formula & symmetry & functional & calculated E_gap [eV] \\
\hline
Ti3S2Se3Te & P3m1 & DFT-HSE06 & 0.0 \\
Sr2As2O2TeSe2 & C2/m & DFT-HSE06 & 1.2 \\